DFT results

Ga2Al4AsSb5 (P3m1), neutral Al vacancy (site 2 of 4), 36-atom cell / TASK / max. atomic spin moment ms: 0.110 Bohr magnetons
MnV2Br6 (C2/m, No. 12), nanosheet, 1-layer / LDA (remark: not the ground state) / max. atomic spin moment ms: 4.593 Bohr magnetons
UNa2I6 (R-3, No. 148), nanosheet, 2-layer-thick film / LDA+U / max. atomic spin moment ms: 2.012 Bohr magnetons
Cu2Au5CoSc8 (I4/mmm, No. 139) / N12 (remark: doubtful) / max. atomic spin moment ms: 0.219 Bohr magnetons
In4MnMgS8 (R3m, No. 160), point defect Sb_S (next to 3 In and 1 Mg), 1 of 16 replaced / r²SCAN (remark: not the ground state) / max. atomic spin moment ms: 4.497 Bohr magnetons
VCa2O4 (Pbam, No. 55), (0 1 0) surface, 13.7 Å thick layer / TASK / max. atomic spin moment ms: 1.137 Bohr magnetons
MoO3-II (P21/m), Bi substituting for Mo, 25% Bi / PBEsol+SOC (remark: doubtful: differences from other cells or methods may come from unequal k-meshes, smearings or other settings) / max. atomic spin moment ms: 0.681 Bohr magnetons
Rh4MnHf5 (P4/mmm, No. 123), (1 1 0) surface, 6.8 Å thick layer / GGA-PBEsol / max. atomic spin moment ms: 2.393 Bohr magnetons
AgTmSe2 (P212121, No. 19) / HSE06 / max. atomic spin moment ms: 1.940 Bohr magnetons
NiMnAc2O6 (C2/m, No. 12) / GGA-PBEsol / max. atomic spin moment ms: 2.668 Bohr magnetons
VTlCs2F6, (110) surface slab, ca. 13 Å thick, outermost fluorine exchanged for chlorine / GGA-PBEsol / max. atomic spin moment ms: 1.655 Bohr magnetons
V2Ga2O7 (C2/m, No. 12), (1 1 0) surface, 14.6 Å thick layer / SCAN+rVV10 / max. atomic spin moment ms: 1.529 Bohr magnetons
Zr2MnIn2S6 (C2/m, No. 12) / HSE06 (remark: not the ground state) / max. atomic spin moment ms: 4.548 Bohr magnetons
CrTaC2 (P4/mmm), (110) surface, 4.3 Å film / r2SCAN+SOC (remark: doubtful) / max. atomic spin moment ms: 2.351 Bohr magnetons
NiBa2Te4O10Cl2 (P-1, No. 2) / r²SCAN / max. atomic spin moment ms: 1.646 Bohr magnetons
CaCoF4 (I41/a), (001) surface, 10.9 Å film / HSEsol / max. atomic spin moment ms: 2.675 Bohr magnetons